compound	symmetry	case	functional	remark	result
orthorhombic LaTiO<sub>3</sub>	Pnma, #62	Ru on the Ti site, on 1 of 8 sublattice sites	DFT (r2SCAN)	doubtful: two programs disagree under PBEsol	density of states within about 0.4 eV of the Fermi level 0.270 states/eV per atom; net spin moment of the cell 5.996 μB; largest spin moment on one atom 0.673 μB
Nb2Mo2C3	C2/m	Hf substituting for Nb, 1 in 8	MS-B86bl	-	density of states within about 0.4 eV of the Fermi level 0.389 states/eV per atom
Fe4Co2SnSi	P-4m2	-	DFT (PBEsol)	-	density of states within about 0.4 eV of the Fermi level 0.738 states/eV per atom; spin polarisation near the Fermi level -15.21 %; largest spin moment on one atom 2.761 μB
Co3GaAl2In	C2/m	-	DFT (PBEsol)	-	density of states within about 0.4 eV of the Fermi level 0.571 states/eV per atom; spin polarisation near the Fermi level 1.20 %; largest spin moment on one atom 0.296 μB
Ba<sub>4</sub>Ag<sub>3</sub>Cu	Pmm2, #25	neutral Ag-on-Cu antisite defect, 32-atom supercell	hybrid DFT (HSE06)	-	density of states within about 0.4 eV of the Fermi level 0.626 states/eV per atom
Ba<sub>2</sub>Cd<sub>2</sub>Sb<sub>3</sub>	C2/m, #12	Zn on the Cd site (site 1 of 2), on 1 of 8 sublattice sites	DFT (PBEsol)	doubtful: it relaxed to a cell whose proportions differ from the given one's by over 8%	density of states within about 0.4 eV of the Fermi level 0.084 states/eV per atom
Ba<sub>2</sub>Au<sub>4</sub>In<sub>3</sub>Sb	C222, #21	Pb on the In site (5-fold site), on 1 of 9 sublattice sites	HSEsol	-	density of states within about 0.4 eV of the Fermi level 0.424 states/eV per atom
V2TaNb2C5	C2/m	-	hybrid DFT (HSE06)	-	density of states within about 0.4 eV of the Fermi level 0.289 states/eV per atom
Mn7YO12	#204	-	DFT (r2SCAN)	not the ground state	density of states within about 0.4 eV of the Fermi level 0.162 states/eV per atom; spin polarisation near the Fermi level 99.43 %; largest spin moment on one atom 3.620 μB
VSnGe	P3<sub>2</sub>12, #153	-	DFT (PBEsol)	-	density of states within about 0.4 eV of the Fermi level 0.617 states/eV per atom; spin polarisation near the Fermi level 5.77 %; shear modulus (Hill average) 75.75 GPa; Young's modulus (Hill average) 188.8 GPa; highest zone-centre vibration of the computed cell 256.5 cm⁻¹; largest spin moment on one atom 0.259 μB
RuRhAlSi	F-43m, #216	-	AM05	-	density of states within about 0.4 eV of the Fermi level 0.346 states/eV per atom
W<sub>2</sub>TiMoSi<sub>4</sub>	Pmm2, #25	Nb on the W site (site 3 of 4), on 1 of 8 sublattice sites	hybrid DFT (HSE06)	-	density of states within about 0.4 eV of the Fermi level 0.329 states/eV per atom